{"compound": "tetragonal GaTlTe₂", "space_group": "I4/mcm", "method": "HSE06@PBE", "computed band gap [eV]": 0.9, "experiment": "band gap 1.2 eV (indirect)"}
{"compound": "monoclinic ordered HfS₁.₅Se₀.₅", "space_group": "Cm", "method": "PBEsol+D3(BJ)", "hole mass (harmonic mean over directions) [m_e]": 0.443, "shear modulus (Hill average) [GPa]": 34.83, "Young's modulus (Hill average) [GPa]": 83.77, "Poisson's ratio (Hill average)": 0.202}
{"compound": "monoclinic Zn₂Na₂S₃(010) surface", "space_group": "P2₁/c", "system": "3.5 Å thick film", "method": "PET-OMAD-S (machine-learned potential)", "surface energy [J/m2]": 0.4}
{"compound": "tetragonal TaK₃O₈", "space_group": "I4̄2m", "system": "neutral vacant K site (Va_K) (4-fold site), periodic cell with 24 atoms", "method": "DFT-r2SCAN", "mean outward shift of the defect site's first shell of neighbours [Å]": 0.014, "largest shift of a host atom [Å]": 0.103}